First-principles data

Compound & Space group & Method & R(450 nm) [%] & R(550 nm) [%] & R(633 nm) [%] & R(650 nm) [%] \\
\hline
LaCoRhAs₂ & No. 129 & DFT (r2SCAN) & 41 & 45 & 51 & 52 \\
MgAuGa₅ & No. 123 & DFT (r2SCAN) & 80 & 75 & 76 & 76 \\
V₆MoAl & No. 200 & DFT (r2SCAN) & 58 & 61 & 66 & 67 \\
ScHfAu₂Ga₂ & No. 187 & DFT (r2SCAN) & 45 & 53 & 55 & 56 \\
Pd₄BiAs₃ & No. 44 & DFT (r2SCAN) & 58 & 61 & 62 & 63 \\
Ca₆Al₂NF & No. 225 & DFT (r2SCAN) & 43 & 32 & 29 & 29 \\
Rh4Pt5Cu & P4/mmm & DFT (r2SCAN) & 72 & 76 & 78 & 78 \\
La8Ag & I4/mmm & DFT (r2SCAN) & 74 & 76 & 75 & 74 \\
DyPdPb & No. 189 & DFT (r2SCAN) & 47 & 47 & 59 & 60 \\
PtAu₆In & No. 38 & DFT (r2SCAN) & 53 & 63 & 71 & 72 \\
MnFeZnN & No. 160 & DFT (r2SCAN) & 47 & 50 & 53 & 54 \\
La2Pd6Ga & P-3m1 & DFT (r2SCAN) & 50 & 51 & 50 & 50 \\